Calculated properties

Calculations on Zr$_4$YN$_4$ in I4/m, no. 87 with DFT-r2SCAN yield a modulus of rigidity of 126 GPa and an elastic modulus of 313 GPa. With the study of a defect (r2SCAN, against HSE06's band edges), we obtain for hydrogen in an interstitial position (H$_{i}$) in SnCaTe$_2$ in P4/nmm, no. 129 an E$_f$(defect) at E$_F$ = (E$_V$ + E$_C$)/2 for the most favorable chemical potentials of 1.77 eV. With DFT-r2SCAN, we obtain for the monoclinic BiBaO$_3$(111) surface in C2/m, no. 12 (remark: perhaps lowered by a distortion) an E$_{surf}$ of 0.63 J/m². With the study of a defect (r2SCAN, against HSE06's band edges), we obtain for a substitutional boron impurity at the silicon site (BSi) in Ac$_3$Si$_6$N$_{11}$ in Pmmn, no. 59 an E$_f$(defect) at E$_F$ = (E$_V$ + E$_C$)/2 for the most favorable chemical potentials of 1.41 eV.